[r2SCAN] tetragonal strontium palladium silicide (SrPdSi3) (I4mm): phonon-limited resistivity at 300 K = 22.2 μΩ cm